Ti2VMo2 (I4mm) by DFT (r2SCAN) -> formation energy -0.04 eV per atom
Sc2GeTe4 (R-3m), temperature: 300 by r²SCAN+rVV10 -> lattice thermal conductivity along c at 300 K by the Boltzmann equation in r2SCAN 0.75 W/(m K)